Calculated properties

Task: estimate the GGA-PBEsol result for perovskite SrHfO3 with 2 Sr replaced by Ca in a supercell of 8 formula units (single SQS cell, stress σ = 0, SG P21/m, pseudocubic setting with a ≤ b ≤ c) (remark: the same calculation in r2SCAN+rVV10 missed its lab check).
Answer: ω_soft (E ∥ a) 91 cm^-1, ω_soft (E ∥ b) 140 cm^-1, soft phonon frequency for polarization along c 186 cm^-1, soft-mode fraction of the ionic dielectric constant along a 0.12, fractional soft-mode contribution to ε_ion along b 0.11 and fractional soft-mode contribution to ε_ion along c 0.13

Task: estimate the DFT-LDA result for rutile TiO2 with 1 Al for Ti and 1 Ta for Ti in 8 formula units (lowest arrangement found, (110) film at +2% biaxial strain, space group P1, the ideal rutile cell's axes a ≤ b) (remark: the same calculation in r2SCAN+rVV10 missed its lab check; for one orientation of the dopants; the cell is polar, so this may be a frozen ferroelectric's response; r2SCAN+rVV10 missed a lab check of how strain shifts anatase's soft mode; undoped rutile TiO2 comes out much too soft).
Answer: ω_soft (E ∥ a) 35 cm^-1, ω_soft (E ∥ b) 35 cm^-1, soft phonon frequency for polarization along c 74 cm^-1, soft-mode fraction of the ionic dielectric constant along a 0.14, fractional soft-mode contribution to ε_ion along b 0.62 and fractional soft-mode contribution to ε_ion along c 0.51

Task: estimate the GGA-PBEsol result for a rutile TiO2 supercell (16 formula units) containing 1 oxygen vacancy and 2 Dy substituting for Ti (lowest-energy configuration found, relaxed to zero stress, space group P1, parent rutile axes with a ≤ b) (remark: the same calculation in r2SCAN+rVV10 missed its lab check; the rutile cell is partly reconstructed; the rutile cell can't hold a distortion that may lower it; the cell is polar, so this may be a frozen ferroelectric's response; undoped rutile TiO2 comes out much too soft).
Answer: ω_soft (E ∥ a) 59 cm^-1, ω_soft (E ∥ b) 69 cm^-1, soft phonon frequency for polarization along c 59 cm^-1, soft-mode fraction of the ionic dielectric constant along a 0.11, fractional soft-mode contribution to ε_ion along b 0.11 and fractional soft-mode contribution to ε_ion along c 0.29

Task: estimate the DFT-LDA result for RP Sr3Ti2O7 ((001) film clamped to the lattice of SrRuO3, space group I4/mmm, the ideal Ruddlesden-Popper cell's axes a ≤ b) (remark: the same calculation in r2SCAN+rVV10 missed its lab check; r2SCAN+rVV10 missed a lab check of how strain shifts anatase's soft mode).
Answer: ω_soft (E ∥ a) 91 cm^-1, ω_soft (E ∥ b) 91 cm^-1, soft phonon frequency for polarization along c 201 cm^-1, soft-mode fraction of the ionic dielectric constant along a 0.25, fractional soft-mode contribution to ε_ion along b 0.25 and fractional soft-mode contribution to ε_ion along c 0.31

Task: estimate the DFT-LDA result for anatase-type TiO2 (pseudomorphic (001) layer, biaxial strain ε∥ = +1%, I41/amd, indexed on the ideal anatase cell with b ≥ a) (remark: the same calculation in r2SCAN+rVV10 missed its lab check; r2SCAN+rVV10 missed a lab check of how strain shifts anatase's soft mode).
Answer: ω_soft (E ∥ a) 221 cm^-1, ω_soft (E ∥ b) 221 cm^-1, soft phonon frequency for polarization along c 354 cm^-1, soft-mode fraction of the ionic dielectric constant along a 0.85, fractional soft-mode contribution to ε_ion along b 0.85 and fractional soft-mode contribution to ε_ion along c 1

Task: estimate the r2SCAN+rVV10 result for a rutile-type TiO2–GeO2 superlattice with (100) interfaces (P2/m phase, 3/3 stacking of cation planes, no applied stress, in the undistorted rutile frame) (remark: this method missed its lab check; undoped rutile TiO2 comes out much too soft).
Answer: ω_soft (E ∥ a) 276 cm^-1, ω_soft (E ∥ b) 207 cm^-1, soft phonon frequency for polarization along c 90 cm^-1, soft-mode fraction of the ionic dielectric constant along a 0.82, fractional soft-mode contribution to ε_ion along b 0.12 and fractional soft-mode contribution to ε_ion along c 0.39

Q: What does GGA-PBEsol give for rutile TiO2 with 1 Be for Ti and 1 W for Ti in 8 formula units (lowest arrangement found, stress-free, space group P1, the ideal rutile cell's axes a ≤ b) (remark: the same calculation in r2SCAN+rVV10 missed its lab check; the rutile cell is partly reconstructed; the cell is polar, so this may be a frozen ferroelectric's response; undoped rutile TiO2 comes out much too soft)?
A: The ω_soft (E ∥ a) is 206 cm^-1, the ω_soft (E ∥ b) is 135 cm^-1, the soft phonon frequency for polarization along c is 261 cm^-1, the soft-mode fraction of the ionic dielectric constant along a is 0.28, the fractional soft-mode contribution to ε_ion along b is 0.33 and the fractional soft-mode contribution to ε_ion along c is 0.23.

Q: What does r2SCAN+rVV10 give for a rutile TiO2 supercell (16 formula units) containing 1 oxygen vacancy and 2 Al substituting for Ti (lowest arrangement found, (110) film at -1% biaxial strain, space group Fmm2, the ideal rutile cell's axes a ≤ b) (remark: this method missed its lab check; the rutile cell can't hold a distortion that may lower it; functionals disagree on how polar it is; for one orientation of the dopants; the cell is polar, so this may be a frozen ferroelectric's response; r2SCAN+rVV10 missed a lab check of how strain shifts anatase's soft mode; undoped rutile TiO2 comes out much too soft)?
A: The ω_soft (E ∥ a) is 83 cm^-1, the ω_soft (E ∥ b) is 83 cm^-1, the soft phonon frequency for polarization along c is 71 cm^-1, the soft-mode fraction of the ionic dielectric constant along a is 0.47, the fractional soft-mode contribution to ε_ion along b is 0.47 and the fractional soft-mode contribution to ε_ion along c is 0.50.